- LiPd2Be15 in P-6m2: r2SCAN with the coupling to phonons electronic heat capacity coefficient γ$_{el}$ (r2SCAN functional) 7.54 mJ/(mol K²)
- Ti4VMo3C8 in R-3m: r2SCAN with the coupling to phonons electronic heat capacity coefficient γ$_{el}$ (r2SCAN functional) 24.27 mJ/(mol K²)
- NiAl2 in Fm-3m: r2SCAN with the coupling to phonons electronic heat capacity coefficient γ$_{el}$ (r2SCAN functional) 3.92 mJ/(mol K²)
- MoNb$_2$Zr$_3$C$_6$ in #160: r2SCAN with the coupling to phonons electronic heat capacity coefficient γ$_{el}$ (r2SCAN functional) 15.37 mJ/(mol K²)
- InNb$_4$Zr$_2$ in #139: r2SCAN with the coupling to phonons electronic heat capacity coefficient γ$_{el}$ (r2SCAN functional) 42.50 mJ/(mol K²)
- TbCu2Al in Fm-3m: r2SCAN with the coupling to phonons electronic heat capacity coefficient γ$_{el}$ (r2SCAN functional) 4.83 mJ/(mol K²)
- PtPb in P63/mmc: r2SCAN with the coupling to phonons electronic heat capacity coefficient γ$_{el}$ (r2SCAN functional) 4.00 mJ/(mol K²)
- Zr$_3$O$_4$ in #115: r2SCAN with the coupling to phonons electronic heat capacity coefficient γ$_{el}$ (r2SCAN functional) 3.94 mJ/(mol K²)
- Nb$_5$Ta$_2$Hf in #166: r2SCAN with the coupling to phonons electronic heat capacity coefficient γ$_{el}$ (r2SCAN functional) 52.72 mJ/(mol K²)
- Zr$_7$N$_6$H$_2$ in #166: r2SCAN with the coupling to phonons electronic heat capacity coefficient γ$_{el}$ (r2SCAN functional) 7.47 mJ/(mol K²)
- Al$_2$Be$_3$Cu in #194: r2SCAN with the coupling to phonons electronic heat capacity coefficient γ$_{el}$ (r2SCAN functional) 4.25 mJ/(mol K²)
- PtRhW in #44: r2SCAN with the coupling to phonons electronic heat capacity coefficient γ$_{el}$ (r2SCAN functional) 5.27 mJ/(mol K²)
- Na4Cl in R-3m: r2SCAN with the coupling to phonons electronic heat capacity coefficient γ$_{el}$ (r2SCAN functional) 4.80 mJ/(mol K²)
- Mo$_5$Ge$_2$As$_2$ in #12: r2SCAN with the coupling to phonons electronic heat capacity coefficient γ$_{el}$ (r2SCAN functional) 8.81 mJ/(mol K²)
- PtIrW in #44: r2SCAN with the coupling to phonons electronic heat capacity coefficient γ$_{el}$ (r2SCAN functional) 5.43 mJ/(mol K²)
- Tc$_4$ZrGe$_3$ in #229: r2SCAN with the coupling to phonons electronic heat capacity coefficient γ$_{el}$ (r2SCAN functional) 19.77 mJ/(mol K²)